Simulation summary

Compound	System	Functional	Remark	Total cross section for ionization by electron impact at 10 eV [Å²]	Total cross section for ionization by electron impact at 12 eV [Å²]	Total cross section for ionization by electron impact at 15 eV [Å²]	Total cross section for ionization by electron impact at 20 eV [Å²]	Total cross section for ionization by electron impact at 30 eV [Å²]	Total cross section for ionization by electron impact at 50 eV [Å²]
gaseous SOCl	name: chlorooxosulfur	binary-encounter-Bethe (BEB) theory on G0W0 levels//ωB97X-D3(BJ)	not checked against measurements	0.00810	0.133	0.873	2.58	5.13	7.36
gaseous CoOI	name: iodooxocobalt	binary-encounter-Bethe (BEB) theory on G0W0 levels//ωB97X-D3(BJ)	not checked against measurements	0.00199	0.773	2.37	4.65	7.50	9.61
gaseous Ti(OMe)4(AsH3)	name: (arsine)tetramethoxotitanium	binary-encounter-Bethe (BEB) theory on Hartree-Fock orbitals with an ωB97M-V threshold	not checked against measurements	0.0734	0.542	2.73	7.66	15.7	22.7
gaseous SnCl3(NC4H8)	name: trichloro(pyrrolidino)tin	binary-encounter-Bethe (BEB) theory on G0W0 levels//ωB97X-D3(BJ)	not checked against measurements	0.0977	0.407	3.46	9.63	18.3	25.2
gaseous InMe2I	name: iododimethylindium	binary-encounter-Bethe (BEB) theory on G0W0 levels//ωB97X-D3(BJ)	not checked against measurements	0.363	1.87	4.20	8.08	12.9	16.3
gaseous AsH	name: arsenic monohydride	binary-encounter-Bethe (BEB) theory on G0W0 levels//ωB97X-D3(BJ)	not checked against measurements	0.0825	0.573	1.52	2.72	4.15	4.82
gaseous MoO2I	name: iododioxomolybdenum	binary-encounter-Bethe (BEB) theory on G0W0 levels//ωB97X-D3(BJ)	not checked against measurements	0.0315	0.603	2.34	5.33	9.09	11.9
gaseous MoCl4(OH)	name: tetrachloro(hydroxo)molybdenum	binary-encounter-Bethe (BEB) theory on G0W0 levels//ωB97X-D3(BJ)	not checked against measurements	0.0270	0.390	2.84	7.81	14.3	19.4